Computed values

Within PBEsol on r²SCAN+rVV10 geometries, an isolated slab of 6 cation layers cut parallel to the (001) plane of β-Ga₂O₃ (space group C2/m) (planes indexed in a 12.2 × 3.0 × 5.8 Å lattice, (2×1) surface mesh, loading of 1 H₂O/37 Å² on each face) (remark: not checked against measurements) is found to have an energy relative to the bulk β (C2/m) phase and free H2O at 0 K of 97.3 meV per cation.